When the reaction SiH2CH3* + H* → SiH2* + CH4(g) (elimination from an adsorbed fragment; the group's CH3 leaves with the other site's H) at neighbouring atoms of two dimers in one row (Ge-SiH2CH3 and Ge-H) on otherwise H-covered Si(001)-2×1 (2.36 nm² cell) is calculated with ωB97M-V//r2SCAN+rVV10 with a CCSD(T) cluster correction (remark: not checked against measurements), the Ea is 2.79 eV.
When the reaction Ru(dmbd)(CO)2* + H2 → RuH(CO)2(dmbd·H)* on amorphous Si3N4 with 4.3 NH2 and 4.3 NH per nm², carrying the product of Ru(dmbd)(CO)3 → Ru(dmbd)(CO)2* + CO (1.16 nm² cell) is calculated with r2SCAN+rVV10 (remark: not checked against measurements; a higher saddle may lie on the way; its edge-sharing tetrahedra may be unusually reactive; one patch of a glass that a learned potential made; the slab has a lower form), the transition-state energy relative to the adsorbed state is 0.93 eV and the energy of the transition state with respect to the separated reactants is 0.85 eV.
When the reaction BCl3(g) + H* → BCl2* + HCl(g) (exchange with a surface group; the two bonds swap partners) at a surface Si atom at a step's edge on hydrogen-passivated silicon (001) 2×1 surface having SB steps without rebonded edge atoms (4.73 nm² supercell) is calculated with rev-vdW-DF2//r2SCAN+rVV10 (remark: not checked against measurements), the forward reaction barrier from the adsorbed state is 1.89 eV, the ETS − E(separated reactants) is 1.59 eV, the energy barrier of the reverse surface reaction, from adsorbed products is 1.21 eV and the ΔE‡_overall, largest rise from any state to a subsequent one, desorption step included is 1.89 eV.
When the etch step *HfCl2 + *O + HF(g) + H2O(g) → *HfCl2-F + *O-H + H2O(g) (HF splitting its H-F bond over HfCl2 and O, with H2O as the proton's relay) on chlorinated m-HfO2(-111) with Cl coverages of 2.3 nm⁻² terminal and 6.9 nm⁻² bridging (at a site where one Hf atom starts bonded to O at 1.98, O at 2.03, O at 2.06, O at 2.17, O at 2.31, Cl at 2.42, Cl at 2.73 Å, 1.31 nm² cell) is calculated with ωB97M-V//r2SCAN+rVV10 (remark: not checked against measurements; a barrierless path may exist; a higher saddle may lie on the way; includes the strain of a crowded layer), the intrinsic barrier from the adsorbed state is 1.21 eV, the ETS − E_separated reactants is 0.38 eV and the transition-state energy relative to the adsorbed products is 0.10 eV.
We ran rev-vdW-DF2//r2SCAN+rVV10 on the etch step (*O)2SiF2 + HF(g) + H2O(g) → (*O)SiF3 + *OH + H2O(g) (HF breaking the Si-O back bond, with H2O as the proton's relay) on amorphous SiO2 with 4.1 F per nm² (at the Si that starts bonded to F at 1.56, F at 1.58, O at 1.60 and O at 1.61 Å, whose 1.61 Å bond breaks, 1.45 nm² cell) (remark: r2SCAN+rVV10 missed its lab check on barriers; one patch of a glass that a learned potential made; one site of one small amorphous model; the surface is metastable, as it has a lower form) and found that its ΔE‡ relative to the adsorbed reactants is 0.38 eV, its energy of the transition state with respect to the infinitely separated reactants is -0.60 eV, its backward activation energy Ea,b (adsorbed products as reference) is 0.28 eV and its ΔE_overall (maximum of later-state minus earlier-state energy, incl. desorption) is 0.67 eV.
When the reaction P (second layer) + Si (top layer) → P (top layer) + Si (second layer) (direct exchange between the top two layers; the two bonded atoms swap places directly, with no adatom or vacancy to help) on clean strained-Si (001) surface (2×1, +1.5% in-plane strain) (2.44 nm² supercell) is calculated with RPBE//r2SCAN+rVV10 (remark: not checked against measurements; a bare dimer is flat rather than buckled in some state; a higher saddle may lie on the way; its electronic state is in doubt; on this stretched face a flat dimer may be lower), the Ea is 1.34 eV, the Ea,rev is 1.94 eV and the ΔE‡_overall, largest rise from any state to a subsequent one is 1.35 eV.